DFT results

hexagonal GeO2, Al-Al pair (Al(Ge)–Al(Ge)), charge -1, spin 1/2, about C1 symmetry, nucleus: Ge with 4 O at 1.70 to 1.75 Å, 4.35 Å from the atom with the most spin / r2SCAN on HSE06 geometries (remark: the isotropic part lacks core polarization) / isotropic ⁷³Ge hyperfine coupling a 0.95 MHz / axial ⁷³Ge hyperfine coupling b (A∥ = a + 2b) -0.05 MHz